We ran r2SCAN+rVV10 on the (011) surface of Cu2SO4 (Fddd) (ending in Cu over O) and found that its perpendicular relaxation of the outermost copper atoms away from the slab's central plane is -0.71 Å.
When a (101̄0)-oriented Sr₃MnN₃ surface (P6₃/m) (Sr termination above N and Sr) is calculated with r2SCAN, the perpendicular relaxation of the outermost strontium atoms away from the slab's central plane is -0.03 Å.
When a (111)-oriented Sr₂Rh₄PtB₄ surface (Fmmm) (half a plane of Rh termination above Sr) is calculated with r2SCAN, the perpendicular relaxation of the outermost rhodium atoms away from the slab's central plane is -0.11 Å.
When a (010)-oriented BaMgMnF₇ surface (P2₁/c) (2 F termination above BaF) is calculated with r2SCAN+U, the perpendicular relaxation of the outermost fluorine atoms away from the slab's central plane is -0.03 Å.
When the (103) surface of TaNb2Mn3 (P4/mmm) (ending in TaNb2Mn3 over TaNb2Mn3) is calculated with r2SCAN, the perpendicular relaxation of the outermost manganese atoms away from the slab's central plane is -0.18 Å, the perpendicular relaxation of the outermost niobium atoms away from the slab's central plane is 0.02 Å and the perpendicular relaxation of the outermost tantalum atoms away from the slab's central plane is -0.02 Å.
We ran r2SCAN on the (101) surface of CoAs (Pnma) (ending in As over Co2As) and found that its perpendicular relaxation of the outermost arsenic atoms away from the slab's central plane is -0.03 Å.
When a (0001)-oriented HfNb₂C₃ surface (P3̄m1) (half a plane of Hf termination above C) is calculated with r2SCAN, the perpendicular relaxation of the outermost hafnium atoms away from the slab's central plane is -0.25 Å.
We ran r2SCAN on the (0001) surface of Li2BaMg2Si2 (R-3m) (ending in half a plane of Ba over Si) and found that its perpendicular relaxation of the outermost barium atoms away from the slab's central plane is -0.35 Å.
When a (310)-oriented Ca₅TeSe₄ surface (I4/m) (Ca termination above Ca₃TeSe₄) is calculated with r2SCAN+rVV10, the perpendicular relaxation of the outermost calcium atoms away from the slab's central plane is -0.09 Å.
When a (101)-oriented TiRhSi surface (Pnma) (TiSi termination above Ti) is calculated with r2SCAN, the perpendicular relaxation of the outermost titanium atoms away from the slab's central plane is -0.20 Å and the perpendicular relaxation of the outermost silicon atoms away from the slab's central plane is 0.09 Å.
We ran r2SCAN on a (110)-oriented rock salt HoSe surface (HoSe termination above HoSe) and found that its perpendicular relaxation of the outermost holmium atoms away from the slab's central plane is -0.21 Å and its perpendicular relaxation of the outermost selenium atoms away from the slab's central plane is 0.12 Å.
We ran r2SCAN on a (101)-oriented EuAu₂Si₂ surface (I4/mmm) (half a plane of Eu termination above Au) and found that its perpendicular relaxation of the outermost europium atoms away from the slab's central plane is -0.14 Å.
When a (32̄1̄2)-oriented Ba₇Nb(BO₃)₆ surface (R3̄) (O termination above 2 O) is calculated with r2SCAN, the perpendicular relaxation of the outermost oxygen atoms away from the slab's central plane is -0.09 Å.
We ran r2SCAN on a (001)-oriented MnFeAl₂ surface (Pmmm) (half a plane of Mn termination above Al) and found that its perpendicular relaxation of the outermost manganese atoms away from the slab's central plane is -0.12 Å.
We ran r2SCAN+rVV10 on a (001)-oriented CaSbSe₂F surface (P4/nmm) (Se termination above Sb) and found that its perpendicular relaxation of the outermost selenium atoms away from the slab's central plane is 0.00 Å.
When a (100)-oriented Ir₃Sn₇ surface (Im3̄m) (half a plane of Sn termination above IrSn₄) is calculated with r2SCAN, the perpendicular relaxation of the outermost tin atoms away from the slab's central plane is 0.19 Å.